{"compound": "CaMgF4", "space_group": "P4/mmm", "method": "r2SCAN+D4", "remark": "doubtful: it includes the strain energy of another functional's geometry", "mixing energy relative to CaF2 and MgF2 in the Fm-3m structure [meV per atom]": 51.99}